DFT results

crystal & case & theory & remark & result \\
\hline
a free-standing (100) film of 6 cation layers cut from polar orthorhombic (Pca21) Hf0.5Zr0.5O2 & polar axis c, Hf and Zr in alternate planes, with 1 H2O taken up on each face per 26 Å² cell & HSE06 on r2SCAN+rVV10 geometries & not checked against measurements; sensitive to the arrangement of H; the k-mesh can miss a band edge & surface ionization energy at the positive end of the polarization 7.66 eV; ionization potential (IP) of the negative polar face 7.87 eV; χ (P⁺ surface) 2.13 eV; χ (P⁻ surface) 2.34 eV; calculated band-gap energy (counting any surface states) 5.53 eV \\
freestanding HfO2 membrane with (110) faces and 6 cation layers, derived from the tetragonal P42/nmc polymorph & indices defined for lattice constants 3.6, 3.6, 5.2 Å, nothing adsorbed, not allowed to lower its symmetry & HSE06 on r2SCAN+rVV10 geometries & this method missed its lab check; keeps its phase only while its symmetry is held; the k-mesh can miss a band edge & ionization energy from the bulk VBM averaged over both surfaces 9.04 eV \\
a free-standing (001) film of 6 cation layers cut from polar orthorhombic (Pca21) ZrO2 & polar axis c, with 1 × (F⁻ added on the positive face and O replaced by F on the negative face) per 27 Å² cell & HSE06 on r2SCAN+rVV10 geometries & not checked against measurements; the k-mesh can miss a band edge & surface ionization energy at the positive end of the polarization 7.01 eV; ionization potential (IP) of the negative polar face 8.07 eV; χ (P⁺ surface) 2.29 eV; χ (P⁻ surface) 3.34 eV; calculated band-gap energy (counting any surface states) 4.73 eV \\